V_O in a-In-Ga-Zn-O (In:Ga:Zn = 2:1:1), sample of 32 electron-trapping sites, Fermi energy at the conduction band edge
functional: HISS
remark: a learned potential made the glass; not checked against measurements
sites stable in the 0 charge state, as a share of all sites: 50 %
sites stable in the +2 charge state, as a share of all sites: 50 %